DFT results

WMo2AlN4 (space group P3m1)
functional: DFT (PBEsol)
atomic volume: 11.3 Å³/atom

MoWPt$_{4}$Ni$_{3}$ (space group Cm, No. 8)
functional: MACE-MPA-0 (machine-learned potential)
transverse elastic wave velocity in the polycrystal: 2.572 km s⁻¹
elastic Debye temperature θ$_{D}$: 355.9 K

YGa$_{3}$Al$_{2}$ (space group P$\bar{3}$m1, No. 164), $\mathrm{Vac_{Ga}}$[0] center (10-fold site), 36-atom cell, from the pure elements
functional: r2SCAN+D3(BJ)-ATM
remark: doubtful: it includes the strain energy of another functional's geometry
ΔE$_{f}$: 1.65 eV

ω-Ti
functional: r2SCAN-L
electronic density of states near the Fermi level (within about 0.4 eV): 1.131 states/eV per atom

Nb$_{4}$AuAlC$_{2}$(11$\bar{2}$0) slab (space group P$\bar{6}$m2, No. 187), 7.8 Å film
functional: WC
remark: doubtful: it includes the strain energy of another functional's geometry
surface energy γ: 2.85 J/m2

Zr$_{2}$Se(11$\bar{2}$0) slab (space group P6$_{3}$/mmc, No. 194), 6.9 Å film
functional: HSE06 hybrid DFT
electronic density of states near the Fermi level (within about 0.2 eV): 0.544 states/eV per atom

NbFe$_{4}$B$_{2}$(100) slab (space group Cmmm, No. 65), 8.4 Å film
functional: HSE12s
electronic density of states near the Fermi level (within about 0.2 eV): 0.308 states/eV per atom
spin polarization near the Fermi level: 5.74 %
maximum local spin moment: 3.388 Bohr magnetons

MnFe$_{2}$Co$_{2}$ (space group P3m1, No. 156), $\mathrm{Ga_{Fe}}$ center (next to 9 Fe and 3 Mn), 25% Ga
functional: r2SCAN meta-GGA
electronic density of states near the Fermi level (within about 0.4 eV): 0.818 states/eV per atom
spin polarization near the Fermi level: -61.70 %
total magnetization of the cell: 22.53 Bohr magnetons
maximum local spin moment: 3.601 Bohr magnetons

Mg$_{2}$CdHgTe$_{4}$ (space group I$\bar{4}$, No. 82), $\mathrm{Vac_{Mg}}$[0] center (site 2 of 2), 32-atom cell, from the pure elements
functional: r2SCAN+rVV10
remark: doubtful: it includes the strain energy of another functional's geometry
ΔE$_{f}$: 3.93 eV

RbNaCdTe$_{2}$ (space group Cccm, No. 66)
functional: DFT (PBEsol)
orientationally averaged effective hole mass (harmonic average): 0.391 m0
VRH shear modulus G: 6.52 GPa
isotropic Young's modulus in the Voigt–Reuss–Hill (VRH) scheme: 17.17 GPa
Poisson's ratio (Voigt–Reuss–Hill average): 0.318
polycrystalline longitudinal sound velocity: 2.313 km s⁻¹
transverse elastic wave velocity in the polycrystal: 1.196 km s⁻¹

Pd2Sn3 (space group P63/mmc), (0001) surface, 19.5 Å film
functional: DFT (PBEsol)
surface energy γ: 0.93 J/m2

TiNbZn2 (space group P4/mmm), neutral Zn vacancy, 32-atom cell, from the pure elements
functional: r2SCAN+SOC
remark: doubtful: it includes the strain energy of another functional's geometry
ΔE$_{f}$: 2.56 eV